Simulation summary

chlorinated α-Al2O3(0001), with 5.1 terminal Cl and 5.1 bridging OH per nm², recoil ejection of AlCl from the surface, kick along the outward normal to the group fragment of 1 Al and 1 Cl as a whole, which has 3 Al-O bonds to the surface and whose Al lies 2.09 Å below the highest atom, 1.37 nm² cell at 0 K | r2SCAN molecular dynamics (remark: not checked against measurements) | outward kinetic energy left to the fragment of 1 Al and 1 Cl once it has escaped (estimated after a recoil of 20.64 eV): 4.29 eV | outward kinetic energy left to the fragment of 1 Al and 1 Cl once it has escaped (estimated after a recoil of 21.66 eV): 6.00 eV